DFT results

r²SCAN predicts that Lu$_6$WO$_{12}$ [R$\bar{3}$, no. 148] has a volumetric mass density of 9.76 g cm⁻³, a ΔE vs. competing phases of -10 meV atom⁻¹ and an E$_{coh}$ of 7.18 eV/atom.

GGA-PBEsol predicts that Li$_2$MgCd$_2$Ga [Pmma, no. 51] has a volumetric mass density of 5.16 g cm⁻³ and a DOS(E$_F$) of 0.32 per eV per atom.

r²SCAN+rVV10 predicts that schafarzikite-type ZnSb$_2$O$_4$ has a volumetric mass density of 5.82 g cm⁻³ and an E$_{coh}$ of 4.19 eV/atom.

r²SCAN predicts that GaGe$_4$Si$_3$ [P$\bar{4}$3m, no. 215] (treated as non-magnetic) has a volumetric mass density of 4.24 g cm⁻³, an E$_{coh}$ of 3.97 eV/atom and a DOS(E$_F$) of 0.348 per eV per atom.

Experimentally, PdS2 (Pbca) has a density of 4.91 g/cm³. r²SCAN gives orthorhombic PdS2 [Pbca] a volumetric mass density of 4.71 g cm⁻³, a ΔE vs. competing phases of -33 meV atom⁻¹ and an E$_{coh}$ of 3.68 eV/atom.

r²SCAN+rVV10 gives AgI$_2$ [R$\bar{3}$m, no. 166] a volumetric mass density of 5.04 g cm⁻³, a ΔE vs. competing phases of 80 meV atom⁻¹ and an E$_{coh}$ of 2.12 eV/atom.

r²SCAN gives ThRuSn [Pnma, no. 62] a volumetric mass density of 10.96 g cm⁻³, a ΔE vs. competing phases of 90 meV atom⁻¹, an E$_{coh}$ of 5.75 eV/atom and a DOS(E$_F$) of 0.35 per eV per atom.

r²SCAN+rVV10 predicts that SrAu$_2$ [Imma, no. 74] has a volumetric mass density of 11.06 g cm⁻³, a ΔE vs. competing phases of -59 meV atom⁻¹, an E$_{coh}$ of 3.95 eV/atom and a DOS(E$_F$) of 0.28 per eV per atom.

r²SCAN predicts that ScCuZnAl [F$\bar{4}$3m, no. 216] has a volumetric mass density of 5.47 g cm⁻³, a ΔE vs. competing phases of 18 meV atom⁻¹, an E$_{coh}$ of 3.65 eV/atom and a DOS(E$_F$) of 0.28 per eV per atom.

r²SCAN+D4 predicts that Au$_2$SO$_4$ [Ccce, no. 68] has a volumetric mass density of 6.83 g cm⁻³.

When Li5Sn2 (R-3m) is measured, the density is 3.56 g/cm³. r²SCAN+rVV10 predicts that Li$_5$Sn$_2$ [R$\bar{3}$m, no. 166] has a volumetric mass density of 3.62 g cm⁻³, a ΔE vs. competing phases of -1 meV atom⁻¹, an E$_{coh}$ of 2.59 eV/atom and a DOS(E$_F$) of 0.15 per eV per atom.

rev-vdW-DF2 gives CaMg4Sb2Te2 [R-3m] a volumetric mass density of 4.26 g cm⁻³.

r²SCAN+rVV10 gives TaO$_2$(ClO$_2$) [P2, no. 3] a volumetric mass density of 5.20 g cm⁻³ and an E$_{coh}$ of 5.14 eV/atom.

r²SCAN gives RhPd$_4$GaPb$_2$ [I4/mcm, no. 140] a volumetric mass density of 11.98 g cm⁻³, a ΔE vs. competing phases of 139 meV atom⁻¹, an E$_{coh}$ of 4.06 eV/atom and a DOS(E$_F$) of 0.39 per eV per atom.

r²SCAN+rVV10 predicts that Rb$_2$HfAs$_2$ [Ibam, no. 72] has a volumetric mass density of 4.65 g cm⁻³, a ΔE vs. competing phases of -3 meV atom⁻¹ and an E$_{coh}$ of 3.72 eV/atom.

GGA-PBE gives Li$_2$ZrSi$_2$ [I4/mmm, no. 139] a volumetric mass density of 3.39 g cm⁻³, a ΔE vs. competing phases of 125 meV atom⁻¹, an E$_{coh}$ of 4.12 eV/atom and a DOS(E$_F$) of 0.42 per eV per atom.

r²SCAN gives NaGeNbO$_5$ [Cc, no. 9] a volumetric mass density of 4.32 g cm⁻³ and an E$_{coh}$ of 5.60 eV/atom.

r²SCAN gives Lu2W3Os [R-3m] a volumetric mass density of 16.19 g cm⁻³, a ΔE vs. competing phases of 67 meV atom⁻¹, an E$_{coh}$ of 6.88 eV/atom and a DOS(E$_F$) of 0.54 per eV per atom.

r²SCAN gives NbTc [P4/nmm, no. 129] a volumetric mass density of 9.85 g cm⁻³, a ΔE vs. competing phases of 262 meV atom⁻¹, an E$_{coh}$ of 6.51 eV/atom and a DOS(E$_F$) of 0.73 per eV per atom.

r²SCAN gives ReBe3 [Pm-3m] a volumetric mass density of 9.23 g cm⁻³, a ΔE vs. competing phases of 138 meV atom⁻¹, an E$_{coh}$ of 4.91 eV/atom and a DOS(E$_F$) of 0.33 per eV per atom.

r²SCAN gives SrHf(BO3)2 [R-3] a volumetric mass density of 5.25 g cm⁻³ and an E$_{coh}$ of 6.96 eV/atom.

r²SCAN+U+rVV10 gives O3-KCrO$_2$ a volumetric mass density of 4.31 g cm⁻³ and a ΔE vs. competing phases of -87 meV atom⁻¹.

In the lab, InO(OH) (Pmn21) shows a density of 6.25 g/cm³ (X-ray density). r²SCAN+rVV10 gives InO(OH) [Pmn21] a volumetric mass density of 6.18 g cm⁻³ and a ΔE vs. competing phases of -10 meV atom⁻¹.

Experiment gives AgF (Fm-3m) a cohesive energy of 571 kJ/mol (heats of formation). Experiment gives AgF (rock salt (B1), Fm-3m) a density of 7.076 g/cm³. r²SCAN predicts that AgF [I$\bar{4}$m2, no. 119] has a volumetric mass density of 7.16 g cm⁻³ and an E$_{coh}$ of 2.99 eV/atom.